With PBE+D3(BJ), we obtain for a 2D form of Bi$_3$SbTe$_6$ (No. 8) (layer count 1) an avg. NN distance r$_{NN}$ of 3.054 Å, a thickness d from the bottommost to the topmost atom of 7.566 Å, a unit-cell parameter a of 4.312 Å and a lattice parameter b of 7.483 Å. With DFT (PBEsol), we obtain for the CuIrGe$_2$ (010) surface (No. 58) (d$_{slab}$ = 6.6 Å) an avg. NN distance r$_{NN}$ of 2.419 Å, a vertical distance between the film's topmost and bottommost nuclei of 4.968 Å and a smallest interatomic separation of 2.405 Å. With DFT (PBE), we obtain for the (010) surface of TiNbGe4 (Amm2) (7.4 Å film) an avg. NN distance r$_{NN}$ of 2.600 Å, a vertical distance between the film's topmost and bottommost nuclei of 6.217 Å and a smallest interatomic separation of 2.531 Å. Calculations on a 2D form of BiSbSeTe$_2$ (No. 160) (2 ML) with PBE+D3(BJ) yield an avg. NN distance r$_{NN}$ of 2.976 Å, a thickness d from the bottommost to the topmost atom of 17.19 Å and an average interlayer distance d of 9.845 Å.